amorphous Ta60N15O25, melt-quenched; PBEsol (remark: a learned potential made the glass); shortest distance from N to the nearest N 2.64 Å; shortest distance from N to the nearest O 2.50 Å; shortest distance from N to the nearest Ta 1.92 Å; shortest distance from O to the nearest O 2.37 Å; shortest distance from O to the nearest Ta 1.86 Å; shortest distance from Ta to the nearest Ta 2.51 Å